{"formula": "cubic NiCuTe", "sg": "F-43m, cubic", "case": "at p = 20 GPa", "xc": "LDA+SOC", "mean density of states in a window of roughly ±0.2 eV centred on E_F [states/eV per atom]": 0.426, "mean Fermi velocity ⟨v_F⟩ [10⁵ m/s]": 6.954}
{"formula": "Sc2AlSi2", "sg": "P4/mbm", "xc": "DFT-PBEsol", "remark": "doubtful", "mean density of states in a window of roughly ±0.2 eV centred on E_F [states/eV per atom]": 0.331}
{"formula": "orthorhombic MnNiIrPt", "sg": "Pmmm, orthorhombic", "xc": "DFT-r2SCAN", "mean density of states in a window of roughly ±0.2 eV centred on E_F [states/eV per atom]": 0.903, "mean Fermi velocity ⟨v_F⟩ [10⁵ m/s]": 3.318, "spin polarisation near the Fermi level [%]": 33.56, "largest local spin magnetic moment μ_spin [μB]": 3.626}
{"formula": "tetragonal YHfInAl", "sg": "P4mm, tetragonal", "xc": "WC", "mean density of states in a window of roughly ±0.2 eV centred on E_F [states/eV per atom]": 0.937}
{"formula": "hexagonal ZrOsGa", "sg": "P-62m, hexagonal", "xc": "DFT-PBEsol", "mean density of states in a window of roughly ±0.2 eV centred on E_F [states/eV per atom]": 0.245, "Hill shear modulus [GPa]": 111.3, "Hill-averaged Young's modulus [GPa]": 282.6, "elastic constant C11 [GPa]": 351.8, "elastic constant C12 [GPa]": 132.8, "elastic constant C13 [GPa]": 152.8}
{"formula": "monoclinic Au2HgSnS3Te", "sg": "Cm, monoclinic", "xc": "r2SCAN+SOC", "mean density of states in a window of roughly ±0.2 eV centred on E_F [states/eV per atom]": 0.063}
{"formula": "tetragonal Ti2CuIn", "sg": "P4/mmm, tetragonal", "xc": "DFT-PBEsol", "mean density of states in a window of roughly ±0.2 eV centred on E_F [states/eV per atom]": 1.224, "mean Fermi velocity ⟨v_F⟩ [10⁵ m/s]": 2.903, "spin polarisation near the Fermi level [%]": -4.23, "largest local spin magnetic moment μ_spin [μB]": 0.185}
{"formula": "rhombohedral GeIn2S2Te2", "sg": "R3m, rhombohedral", "xc": "vdW-DF3-opt2", "mean density of states in a window of roughly ±0.2 eV centred on E_F [states/eV per atom]": 0.290}
{"formula": "orthorhombic Ta3Cu", "sg": "Cmmm, orthorhombic", "xc": "DFT-PBEsol", "mean density of states in a window of roughly ±0.2 eV centred on E_F [states/eV per atom]": 0.832, "mean Fermi velocity ⟨v_F⟩ [10⁵ m/s]": 4.232, "Hill shear modulus [GPa]": 62.70, "Hill-averaged Young's modulus [GPa]": 170.1, "Voigt-Reuss-Hill Poisson ratio ν_VRH": 0.356, "longitudinal wave speed c_L in a polycrystal [km/s]": 4.253}
{"formula": "trigonal LaInSi2", "sg": "P-3m1, trigonal", "case": "-3% (11-20) biaxial strain", "xc": "r2SCAN+SOC", "mean density of states in a window of roughly ±0.2 eV centred on E_F [states/eV per atom]": 0.297, "elastic strain energy [meV atom⁻¹]": 16.69, "⟨σ_∥⟩ (tension positive) [GPa]": -3.737}
{"formula": "tetragonal V2Co3", "sg": "I4/mmm, tetragonal", "case": "at p = 4 GPa", "xc": "PBEsol+SOC", "mean density of states in a window of roughly ±0.2 eV centred on E_F [states/eV per atom]": 1.004, "largest local spin magnetic moment μ_spin [μB]": 1.132, "magnitude of the largest atomic orbital magnetic moment [μB]": 0.049}
{"formula": "tetragonal NbIrCo2", "sg": "P4/mmm, tetragonal", "xc": "HSEsol", "mean density of states in a window of roughly ±0.2 eV centred on E_F [states/eV per atom]": 0.305, "mean Fermi velocity ⟨v_F⟩ [10⁵ m/s]": 5.550, "Hill shear modulus [GPa]": 188.3, "Hill-averaged Young's modulus [GPa]": 470.0, "elastic constant C11 [GPa]": 515.5, "elastic constant C12 [GPa]": 247.6}
{"formula": "Hf2GaBi3", "sg": "P-4m2", "case": "-4.5% biaxial strain in the (001) plane", "xc": "DFT-PBEsol", "mean density of states in a window of roughly ±0.2 eV centred on E_F [states/eV per atom]": 0.376, "elastic strain energy [meV atom⁻¹]": 59.33, "⟨σ_∥⟩ (tension positive) [GPa]": -9.914}
{"formula": "tetragonal IrAu2", "sg": "I4/mmm, tetragonal", "xc": "DFT-PBEsol", "mean density of states in a window of roughly ±0.2 eV centred on E_F [states/eV per atom]": 1.083, "mean Fermi velocity ⟨v_F⟩ [10⁵ m/s]": 3.349, "spin polarisation near the Fermi level [%]": -3.90, "largest local spin magnetic moment μ_spin [μB]": 0.203, "directionally averaged bare plasma frequency [eV]": 5.575, "unscreened plasma energy in the basal plane [eV]": 6.224}
{"formula": "tetragonal La2RuRhGe2", "sg": "P-4m2, tetragonal", "xc": "PBEsol+SOC", "mean density of states in a window of roughly ±0.2 eV centred on E_F [states/eV per atom]": 0.478}
{"formula": "orthorhombic NbTiSi2", "sg": "Amm2, orthorhombic", "xc": "SG4", "mean density of states in a window of roughly ±0.2 eV centred on E_F [states/eV per atom]": 0.588, "mean Fermi velocity ⟨v_F⟩ [10⁵ m/s]": 3.880, "directionally averaged bare plasma frequency [eV]": 4.375, "direction-averaged resistivity scaling figure of merit (ρ_0λ) [10⁻¹⁶ Ω m²]": 11.71}
{"formula": "YFeO3", "sg": "R-3c", "xc": "DFT (LDA)", "mean density of states in a window of roughly ±0.2 eV centred on E_F [states/eV per atom]": 0.625, "spin polarisation near the Fermi level [%]": -89.87, "largest local spin magnetic moment μ_spin [μB]": 0.862}
{"formula": "orthorhombic W2Mo", "sg": "Cmmm, orthorhombic", "xc": "DFT (LDA)", "mean density of states in a window of roughly ±0.2 eV centred on E_F [states/eV per atom]": 0.510}
{"formula": "tetragonal Ru2NiAl3", "sg": "P4/mmm, tetragonal", "xc": "DFT (LDA)", "mean density of states in a window of roughly ±0.2 eV centred on E_F [states/eV per atom]": 0.552}
{"formula": "CuAl3", "sg": "Pmmn", "xc": "DFT-PBEsol", "mean density of states in a window of roughly ±0.2 eV centred on E_F [states/eV per atom]": 0.305}
{"formula": "tetragonal RhIn2", "sg": "I4/mcm, tetragonal", "xc": "N12", "remark": "doubtful", "mean density of states in a window of roughly ±0.2 eV centred on E_F [states/eV per atom]": 0.520}
{"formula": "trigonal Si2GeSn", "sg": "P3m1, trigonal", "xc": "SCAN+rVV10", "mean density of states in a window of roughly ±0.2 eV centred on E_F [states/eV per atom]": 0.092}
{"formula": "SrAg2Zn", "sg": "R-3m", "xc": "LAK", "mean density of states in a window of roughly ±0.2 eV centred on E_F [states/eV per atom]": 0.425, "mean Fermi velocity ⟨v_F⟩ [10⁵ m/s]": 8.234}
{"formula": "VAu3", "sg": "Pm-3m", "xc": "DFT-HSE06", "mean density of states in a window of roughly ±0.2 eV centred on E_F [states/eV per atom]": 0.353, "spin polarisation near the Fermi level [%]": 7.32, "Hill shear modulus [GPa]": 33.63, "Hill-averaged Young's modulus [GPa]": 92.86, "elastic constant C11 [GPa]": 163.4, "elastic constant C12 [GPa]": 112.5}
{"formula": "HfZrLiAg", "sg": "P4mm", "xc": "optB86b-vdW", "mean density of states in a window of roughly ±0.2 eV centred on E_F [states/eV per atom]": 0.507}
{"formula": "orthorhombic Ba2Zn3", "sg": "Immm, orthorhombic", "case": "same cell size and shape as Ca2Zn3", "xc": "DFT (LDA)", "mean density of states in a window of roughly ±0.2 eV centred on E_F [states/eV per atom]": 0.536}
{"formula": "trigonal In2GaAs2Sb", "sg": "P3m1, trigonal", "case": "+1.6% axial strain in the [0001] direction", "xc": "DFT-r2SCAN", "mean density of states in a window of roughly ±0.2 eV centred on E_F [states/eV per atom]": 0.049, "elastic strain energy [meV atom⁻¹]": 2.194, "uniaxial tensile stress (negative in compression) [GPa]": 1.534}
{"formula": "rhombohedral LuHBr", "sg": "R-3m, rhombohedral", "case": "same cell size and shape as LuHCl", "xc": "vdW-DF-cx", "mean density of states in a window of roughly ±0.2 eV centred on E_F [states/eV per atom]": 0.128}
{"formula": "trigonal TiSnTaSe6", "sg": "P3m1, trigonal", "case": "+1% (10-10) biaxial strain", "xc": "BEEF-vdW", "mean density of states in a window of roughly ±0.2 eV centred on E_F [states/eV per atom]": 0.388, "elastic strain energy [meV atom⁻¹]": 0.751, "⟨σ_∥⟩ (tension positive) [GPa]": 0.530}
{"formula": "tetragonal Pd4Ni", "sg": "I4/mmm, tetragonal", "case": "+2% axial strain in the [110] direction", "xc": "DFT-r2SCAN", "mean density of states in a window of roughly ±0.2 eV centred on E_F [states/eV per atom]": 1.035, "spin polarisation near the Fermi level [%]": -60.12, "largest local spin magnetic moment μ_spin [μB]": 1.108, "elastic strain energy [meV atom⁻¹]": 2.197, "uniaxial tensile stress (negative in compression) [GPa]": 2.504}
{"formula": "cubic ZrNbF6", "sg": "Fm-3m, cubic", "xc": "DFT-PBEsol", "remark": "doubtful: a missing or small moment may come from starting with too little spin, or none", "mean density of states in a window of roughly ±0.2 eV centred on E_F [states/eV per atom]": 1.048}
{"formula": "tetragonal CaCo2SiSb", "sg": "I4mm, tetragonal", "case": "+2.4% (001) biaxial strain", "xc": "DFT-PBEsol", "mean density of states in a window of roughly ±0.2 eV centred on E_F [states/eV per atom]": 0.775, "elastic strain energy [meV atom⁻¹]": 9.208, "⟨σ_∥⟩ (tension positive) [GPa]": 3.478}